Simulation summary

Calculations on TaNbRu4Pt2 [I4/mmm] with optB86b-vdW yield an E_f of -0.42 eV atom⁻¹.